- Y2Hf2Ir3 (space group R-3m, rhombohedral): r2SCAN shear modulus of elasticity 62.1 GPa, elastic modulus 159 GPa, transverse contraction ratio 0.28, mass density 12.6 g/cm³, bulk modulus (K) 114 GPa, universal anisotropic index 0.85
- Ca3Pd3Ga8 (space group Immm, orthorhombic): r2SCAN PDOS(EF) of calcium 3d orbitals per eV per atom of Ca 0.23, PDOS(EF) of palladium 4d orbitals per eV per atom of Pd 0.16, PDOS(EF) of gallium 4s orbitals per eV per atom of Ga 0.031, PDOS(EF) of gallium 4p orbitals per eV per atom of Ga 0.28
- Ba2YSe3 (space group P-3m1, trigonal): r2SCAN+rVV10 real part of the relative permittivity at 633 nm 2.2, imaginary part of the dielectric function at 633 nm 0.55
- Cu2MoBr6 (space group C2/m, monoclinic): r2SCAN+U+rVV10 ⟨V_Bader⟩(Cu) 13.1 Å3, ⟨V_Bader⟩(Mo) 15.2 Å3, ⟨V_Bader⟩(Br) 32.3 Å3
- Rb2Cd2TeSe2 (space group C2/m, monoclinic): r2SCAN+rVV10 principal component of the electric field gradient at the tellurium site 46.9 ×10²¹ V/m², tellurium electric field gradient (EFG) asymmetry parameter 0.42, principal component of the electric field gradient at the selenium site 7.82 ×10²¹ V/m², selenium electric field gradient (EFG) asymmetry parameter 0.69
- Ba2CuTeO6 (space group C2/m, monoclinic): r2SCAN maximum spin moment within an atomic sphere 0.64 μ_B
- YbZrSi2O7 (space group C2, monoclinic): r2SCAN shifted to the HSE06 gap calculated offset of the absorption onset above the band gap 0.06 eV, direct-transition absorption onset at α = 10 × 10⁴ cm⁻¹ 2.18 eV, coefficient of direct absorption for 589 nm light 3.7 per μm, photovoltaic efficiency limit of a 0.5 μm film from direct optical transitions 19.4 %
- K2GaSb2 (space group Pnma, orthorhombic): r2SCAN+rVV10 shifted to the HSE06 gap static refractive index n(0) 2.81, electronic dielectric constant 7.92, optical constant n at 589 nm 3.65, birefringence in the long-wavelength limit 0.888, birefringence at a wavelength of 589 nm 2.238, direct-transition absorption onset at α = 1 × 10⁴ cm⁻¹ 1.64 eV
- TlPaWO6 (space group Imma, orthorhombic): r2SCAN E_f -2.64 eV/atom
- Cs6Ag2O (space group P63mc, hexagonal): r2SCAN number of interstitial electrons per formula unit 0.03
- PbAl2Te4 (space group P4/nbm): r2SCAN+rVV10 ⟨V_Bader⟩(Pb) 28.2 Å3, ⟨V_Bader⟩(Al) 8.1 Å3, ⟨V_Bader⟩(Te) 44.2 Å3
- CaMgIn (space group P4/nmm, tetragonal): r2SCAN wavelength of the reflectance dip 410 nm, dip reflectance 46 %
- La2ScAl (space group P21/m, monoclinic): r2SCAN aluminum 3p occupation number per atom 2.3, DOS-weighted average of E − EF over occupied Al 3p states -1.48 eV
- Sr2Pd3Sb2As (space group Immm): r2SCAN real part of the relative permittivity at 633 nm 1.5, imaginary part of the dielectric function at 633 nm 11
- CuAlTeSe (space group Cc, monoclinic): r2SCAN B0 63 GPa
- InSn4Bi (space group C2/m): r2SCAN B0 34 GPa
- Rb2Mg(H2P2O7)2·2H2O (space group P-1): r2SCAN effective electron mass at 20° to the a direction 0.50 m_0, electron effective mass at 17° from the normal to the ab plane 0.52 m_0, conduction-band effective mass at 24° to the b direction 0.54 m_0
- Co2MnS4 (space group P4122): r2SCAN E_f -0.66 eV/atom
- Rb2LiRhF6 (space group R-3m): r2SCAN shifted to the HSE06 gap direct-transition absorption onset at α = 1 × 10⁴ cm⁻¹ 4.53 eV, calculated offset of the absorption onset above the band gap 0.04 eV, direct-transition absorption onset at α = 10 × 10⁴ cm⁻¹ 7.70 eV, coefficient of direct absorption for 589 nm light 0.00 per μm, photovoltaic efficiency limit of a 0.5 μm film from direct optical transitions 0.0 %
- SrSc2Pd9 (space group R-3m): r2SCAN CIELAB lightness L* 80, CIE a* 2, b* (CIELAB color) 3, C* (CIELAB color) 4
- MgIrSi2 (space group Cmcm, orthorhombic): r2SCAN wavelength of the reflectance dip 630 nm, dip reflectance 38 %
- BaMg2FeH8 (space group P-3m1, trigonal): r2SCAN me* in the ab plane 0.83 m_0, electron effective mass along [001] 0.72 m_0
- Sr3RhP2 (space group Pnma, orthorhombic): r2SCAN+rVV10 bulk resistivity times mean free path along the axis where the product is largest 732 ×10⁻¹⁶ Ω m²
- YMnIr (space group Imma, orthorhombic): r2SCAN calculated energy band gap 0.00 eV
- Ag5Mn3Cl16 (space group Cm, monoclinic): r2SCAN+U+rVV10 magnetization M 0.42 μB/atom
- La3Bi2S (space group P-3m1): r2SCAN+rVV10 volume-normalised absorption cross-section of a small spherical particle in water over 400–700 nm 12 μm²/μm³, volume-normalised absorption cross-section of a small spherical particle in water over 700–1350 nm 6.5 μm²/μm³
- Sr2Ca2Zn3Si5 (space group P-6m2): r2SCAN ħω_p 3.32 eV, √⟨v_F²⟩ 6.82 ×10⁵ m/s, ρ0 × λ 33.2 ×10⁻¹⁶ Ω m², lowest plasma frequency ωp 0.21 eV, largest principal value of ωp 4.06 eV, ρλ product along the best axis 22.2 ×10⁻¹⁶ Ω m²
- Eu2PdH4 (space group Pnma, orthorhombic): r2SCAN electron density-of-states effective mass 1.3 m_0, conduction band effective density of states Nc at 300 K 3.8e+19 cm⁻³, splitting between the lowest CB and the next like-spin CB 0.00 eV, energy offset to the CBM of the other spin channel 0.55 eV, effective mass of holes 6.1 m_0, effective hole mass for density of states calculations 4.4 m_0
- Ba3Cr2O8 (space group Cc): r2SCAN+U b-axis hole mass mh,b 6.5 m_0, hole mass along the a-axis 8.0 m_0, hole effective mass perpendicular to the ab plane 27 m_0
- TaPt6Zn (space group P4/mmm): r2SCAN interband ε2 at 3 eV 23, interband ε2 at 5 eV 8.5
- C26H16N8O2 (space group P-1, triclinic): r2SCAN+rVV10 energy separation ΔE to the next valence band 0.04 eV
- Pd2PtPb (space group P4/mmm): r2SCAN E_f -0.27 eV/atom